First-principles data

r2SCAN meta-GGA run on ordered CuGa0.5Al0.5S2 [I-42m], Zn replacing Cu (Zn_Cu), 6.25% Zn substitution finished: a-axis length = 5.286 Å, c-axis length = 10.66 Å, ⟨d⟩ from the doped site to its 4 NNs = 2.329 Å, relative variation of the volume per atom = 1.002 %
r2SCAN meta-GGA run on Hg2Zn2S3Te [P3m1], (11-20) surface, 8.1 Å film finished: average nearest-neighbor distance = 2.396 Å, separation of the film's two opposite outermost atomic planes = 7.704 Å, closest atom–atom distance = 2.259 Å
PET-OMAD-S (machine-learned potential) run on Sn2Mg [C2/m] (remark: doubtful: it relaxed to a cell whose proportions differ from the given one's by over 8%) finished: volume per atom = 24.3 Å³/atom
HSE03 run on BaZnAl3 [I4mm], neutral Al vacancy (4-fold site), 45-atom cell finished: DOS near EF (about ±0.4 eV) = 0.312 states/eV per atom
r²SCAN+D3(BJ) run on Hf2NbTe6 [C2/m], sheet, 1 layer finished: cleavage energy Ecl = 0.36 J m⁻²
r2SCAN meta-GGA run on CuScCaS2Te [Cmcm] finished: a-axis length = 3.837 Å, lattice parameter b = 13.49 Å, c-axis length = 10.50 Å
HSE06 hybrid DFT run on tetragonal rutile tin dioxide(101), 8.0 Å thick finished: electron affinity χ = 6.01 eV [experimental value: SnO2 (P42/mnm): electron affinity 4.5 eV]
PET-OMAD-S (machine-learned potential) run on MoCa2O5(100) [C2], 8.6 Å thick finished: surface formation energy = 0.99 J m⁻²